AlN, defect pair of Li substituting for Al and Be substituting for Al (Li_{Al}–Be_{Al}), charge -1, spin 1, about C1 symmetry, nucleus: Li with 4 N at 1.91 to 2.30 Å, part of the defect, 2.18 Å from the atom with the most spin by DD-PBE0 on HSE06 geometries → a_iso(⁷Li) -1.42 MHz, dipolar HFCC A_dip of ⁷Li (A∥ = A_iso + 2A_dip) -1.63 MHz, e²qQ/h for ⁷Li 0.37 MHz, spin density integrated over the atom's Voronoi cell 0.073 electrons